First-principles data

grain boundary diffusion of Si along the Σ5 (310)[001] symmetric tilt grain boundary in fcc Rh
functional: DFT (r2SCAN)
remark: this method missed its lab check; may depend on the cell's width
migration barrier of the Si interstitial or interstitialcy (along [001]): 1.54 eV
migration barrier of the Si interstitial or interstitialcy (along [1-30]): 1.86 eV